PBEsol gives RuSi in Pm-3m, no. 221 (hydrostatic tensile loading) (remark: past the first instability in r2SCAN) a hydrostatic tensile stress (at 6% mean linear strain) of 32.0 GPa, a hydrostatic tensile stress (at 8% mean linear strain) of 36.9 GPa, a hydrostatic tensile stress (at 10% mean linear strain) of 39.9 GPa, a hydrostatic tensile stress (at 12% mean linear strain) of 41.5 GPa, a hydrostatic tensile stress (at 14% mean linear strain) of 42.1 GPa and a hydrostatic tensile stress (at 16% mean linear strain) of 41.9 GPa.